compound, system, theory, remark, result
Cl-loss channel forming WCl2Br2⁻ in DEA to gaseous WCl3Br2, -, ωB97M-V//ωB97X-D3(BJ), not checked against measurements; far from the other functionals, thermochemical threshold energy at 0 K 0.20 eV
InGaZnO4 (amorphous), "O atom (neighbours Ga at 1.87 Å (which has 3 O), Ga at 1.91 Å (4 O), In at 2.21 Å (5 O); 1.79 Å from the defect) at an O vacancy holding one H (charge 0; as H on metal; the missing O was bonded to 3 In and 1 Ga; nearest metals Ga at 1.7 Å, In at 2.0 Å, In at 2.3 Å, In at 2.5 Å and Ga at 3.4 Å)", r²SCAN, not checked against measurements; a learned potential made the glass; this form is never the stable one in HSE06, isotropic ¹⁷O hyperfine coupling -70.9 MHz; principal ¹⁷O hyperfine value (smallest in size) -61.9 MHz; principal ¹⁷O hyperfine value (middle in size) -62.2 MHz; principal ¹⁷O hyperfine value (largest in size) -88.5 MHz
α-quartz O2Si, "S_O–P_Si pair, charge +1, atom: P with 3 O at 1.53 to 1.55 Å and 1 S at 2.00 Å, part of the defect", HSE06 ΔSCF on r²SCAN geometries, "such values missed their lab check, which had only other elements", core-level P 2p binding-energy shift (relative to P on Si's site at charge +1) -0.82 eV
hcp Ru(0001) / one sheet of graphene / fcc Rh(111) junction, "listed from the bottom up, matched at 13:16:13 surface cells, strained by up to 0.8%, each crystal's close-packed rows turned from the last one's by 14° then 14°, taking the sheet's zigzag rows", r²SCAN+rVV10, an idealized interface; a layer is distorted or partly rebuilt, interlayer spacing (between the graphene and the upper Rh) 2.51 Å; shortest C-Rh distance (between the graphene and the upper Rh) 2.15 Å